{"formula": "thortveitite-type dimanganese diphosphate", "sg": "C2/m", "xc": "HSE03", "largest spin moment on one atom [μB]": 4.627}
{"formula": "3R-tungsten(IV) sulfide", "case": "sheet, layer count 1", "xc": "r²SCAN+rVV10", "cleavage energy [J/m²]": 0.4}
{"formula": "CrGe2Se2S", "sg": "Immm", "xc": "LDA", "volume [Å³ per atom]": 19}
{"formula": "GeSi11", "sg": "P3m1", "case": "Al at the Ge position (Al_{Ge}), 1 in every 4 substituted", "xc": "LDA", "lattice constant a [Å]": 3.821, "lattice constant c [Å]": 19.02, "mean distance from the doped site to its 4 nearest neighbours [Å]": 2.403, "change in volume per atom [%]": 0.277}
{"formula": "Al5N2P2As", "sg": "R3m", "xc": "SevenNet-0 (machine-learned potential)", "volume [Å³ per atom]": 17}
{"formula": "Al7GaN8", "sg": "Pm", "case": "neutral N vacancy (V_{N}) (site 3 of 8), 32-atom supercell", "xc": "HSE", "remark": "doubtful", "net spin moment of the cell [μB]": 0.500, "largest spin moment on one atom [μB]": 0.045}
{"formula": "Al2AsP", "sg": "P3m1", "case": "neutral Al vacancy (V_{Al}) (next to 3 As and 1 P), 32-atom supercell", "xc": "LDA", "mean outward shift of the defect site's first shell of neighbours [Å]": -0.079, "largest shift of a host atom [Å]": 0.172}
{"formula": "ZnNiMn2", "sg": "P4/mmm", "xc": "GGA-PBEsol", "density of states within about 0.2 eV of the Fermi level [states/eV per atom]": 0.695, "mean Fermi velocity [10⁵ m/s]": 3.694, "spin polarisation near the Fermi level [%]": -42.10, "largest spin moment on one atom [μB]": 3.668}